Computed values

When a manganese atom occupying an aluminum lattice site in aluminum nitride (charge -1, spin 5/2, about C3v symmetry, nucleus: Al with 4 N at 1.84 to 1.91 Å, 3.08 Å from the atom with the most spin, mean of 3 alike) is calculated with PBEsol on HSE06 geometries (remark: the isotropic part lacks core polarization), the ²⁷Al Fermi contact coupling A_iso is 2.54 MHz and the ²⁷Al anisotropic hyperfine constant b (A∥ = a + 2b) is 0.57 MHz.

When a defect pair of a magnesium atom occupying an aluminum lattice site and a zirconium atom occupying an aluminum lattice site in sapphire (alumina) (charge +1, spin 1/2, about C1 symmetry, nucleus: Al with 6 O at 1.85 to 1.95 Å, 3.28 Å from the atom with the most spin) is calculated with PBEsol on HSE06 geometries (remark: the isotropic part lacks core polarization), the ²⁷Al Fermi contact coupling A_iso is -7.60 MHz and the ²⁷Al anisotropic hyperfine constant b (A∥ = a + 2b) is 0.66 MHz.